We ran a mean-field microkinetic model on optB88-vdW//rev-vdW-DF2 (worse than guessing on published processes) on thermal ALD of Mo on Mo(110) in ABC cycles (A = MoHCp(CO)3, B = O$_{2}$, C = NH$_{3}$) (doses: 10 Pa for 2 s then 100 Pa for 10 s then 100 Pa for 10 s, with 5 s purges) (remark: this model missed its lab check; the model has no sink for the precursor's carbon, so any that stays limits growth; saturation is unsure, as dense layers rebuild the surface; no growth of Mo, with solid MoO2 favoured; that may be false, as this functional puts deposition too far uphill) and found that its net Mo deposition per ALD cycle at 100 °C is 0.00 atoms/nm² and its net Mo deposition per ALD cycle at 200 °C is 0.00 atoms/nm².